crystal  system  theory  remark  result
slab of Ge(111) whose top-layer atoms are each capped with one H  etch step (*Ge)SiH2F + HCl(g) → *GeH + SiH2ClF(g) (HCl breaking the last Si-Ge back bond), 1.25 nm² cell  r2SCAN+rVV10  its k-points omit Γ, so the gap may be too wide  slab HOMO energy vs. vacuum before the reaction step -4.78 eV; lowest unoccupied level of the slab relative to the vacuum level before reaction -3.30 eV; E_HOMO of the reacted slab (E_vac = 0, any gas product removed) -4.69 eV
amorphous Si3N4 with NH2 and NH surface densities of 4.3 and 4.3 nm⁻²  etch step (*N)2(*NH)Si(NH2) + HF(g) + NH3(g) → (*N)(*NH)SiF(NH2) + *NH + NH3(g) (HF breaking the Si-N back bond (to *N), with NH3 as the proton's relay), at the Si that starts bonded to N at 1.71, N at 1.71, N at 1.81 and N at 1.85 Å, whose 1.81 Å bond breaks, 1.16 nm² cell  r2SCAN+rVV10  one patch of a glass that a learned potential made; one site of one small amorphous model; the surface is metastable, as it has a lower form  slab HOMO energy vs. vacuum before the reaction step -4.52 eV; lowest unoccupied level of the slab relative to the vacuum level before reaction -0.78 eV
(2×1)-reconstructed Si(001) slab with the remaining surface sites capped by Cl atoms  reaction Si2Cl6(g) → Si2Cl5* + Cl* (dissociative adsorption) at the two atoms of one dimer (bare Si and bare Si), 2.36 nm² cell  r2SCAN+rVV10  its k-points omit Γ, so the gap may be too wide  slab HOMO energy vs. vacuum before reaction -6.07 eV; slab LUMO energy relative to vacuum before the reaction step -4.90 eV
hydroxylated alpha-phase Al2O3(0001) carrying 5.1 on-top OH and 5.1 bridging OH per nm²  etch step *Al + *OH + HCl(g) + H2O(g) → *Al-Cl + H2O(g) + H2O(g) (HCl turning OH into H2O, with H2O as the proton's relay), 1.37 nm² cell  r2SCAN+rVV10  -  slab HOMO energy vs. vacuum before the reaction step -7.48 eV; lowest unoccupied level of the slab relative to the vacuum level before reaction -1.76 eV; E_HOMO of the reacted slab (E_vac = 0, any gas product removed) -7.71 eV; lowest unoccupied eigenvalue of the reacted slab, referenced to the vacuum level, with no gas-phase products present -1.98 eV
a-Si2N2O (1.7 NH2 nm⁻², 3.4 OH nm⁻², 3.4 NH nm⁻²)  etch step (*N)(*O)2SiF + H2O(g) → (*O)2SiF(OH) + *NH (H2O breaking the Si-N back bond), at the Si that starts bonded to F at 1.59, O at 1.62, O at 1.62 and N at 1.70 Å, whose 1.70 Å bond breaks, 1.18 nm² cell  r2SCAN+rVV10  one patch of a glass that a learned potential made; one site of one small amorphous model; the surface is metastable, as it has a lower form  slab HOMO energy vs. vacuum before the reaction step -6.01 eV; lowest unoccupied level of the slab relative to the vacuum level before reaction -1.52 eV
(101) surface of α-cristobalite SiO2 with 4.9 Q³ silanols per nm²  reaction O-H* + SiHMe3 → O-SiMe3* + H2 (first ligand exchange), 1.63 nm² cell  r2SCAN+rVV10  -  slab HOMO energy vs. vacuum before reaction -8.31 eV; slab LUMO energy relative to vacuum before the reaction step -1.59 eV; change in outward dipole moment per cell from the initial surface to the transition state 0.40 e Å
H-covered Si0.5Ge0.5(100) surface (2×1, 1 H on each dimer atom)  etch step (*Si)Ge(OH)3 + H2O(g) → *SiH + Ge(OH)4(g) (H2O breaking the last Ge-Si back bond; once the site has reacted with 2 H2O), at the Ge that starts bonded to O at 1.78, O at 1.79, O at 1.80 and Si at 2.39 Å, whose 2.39 Å bond breaks, 1.22 nm² cell  r2SCAN+rVV10  its k-points omit Γ, so the gap may be too wide; one random arrangement of the alloy  slab HOMO energy vs. vacuum before the reaction step -5.02 eV; lowest unoccupied level of the slab relative to the vacuum level before reaction -3.20 eV